Calculated properties

Rh$_3$Fe$_4$ [C2/m] by r²SCAN => net magnetic moment 2.18 μB per atom
Rh$_2$Sc$_3$Y$_2$(001) slab [C2/m] by RPA, on RPBE's structures => adsorption energy of OH in the RPA -2.72 eV, adsorption energy of O in the RPA -3.62 eV, adsorption energy of O less that of OH in the RPA -0.90 eV
monoclinic NbAlO$_4$(40$\bar{1}$) slab by r²SCAN => surface energy 0.90 J/m²
Ga$_2$Ca [P6$_3$/mmc] by GGA-PBEsol => net magnetic moment 0.00 μB per atom
SnGaFe [I4mm] by r²SCAN => net magnetic moment 0.00 μB per atom
ordered AgGa$_{0.5}$Al$_{0.5}$Te$_2$ [I$\bar{4}$] by r²SCAN => density 5.56 g/cm³, energy above competing phases 1 meV/atom, cohesive energy 3.04 eV/atom
Bi$_3$Sc$_4$Te [Cmmm], interstitial O by r2SCAN+rVV10 => volume that one added O atom takes up 8.5 Å³, change of the cell's net moment with one O atom added 0.00 μB
Zn$_{12}$Th(001) slab [I4/mmm] by r²SCAN => surface energy 1.17 J/m²
Ga$_3$Cu$_2$Y$_3$ [Cmcm] by r²SCAN => volume 20.1 Å³ per atom
Ag2HgGeTe2S2 [Fmm2], (111) surface by r2SCAN+rVV10 (remark: perhaps lowered by a distortion) => surface energy 0.42 J/m²
PtPdTe$_3$ [R$\bar{3}$m] by r2SCAN+rVV10 => shear modulus 32 GPa, Young's modulus 82 GPa
IrYSi(201) slab [Pnma] by r2SCAN+rVV10 => surface energy 1.83 J/m²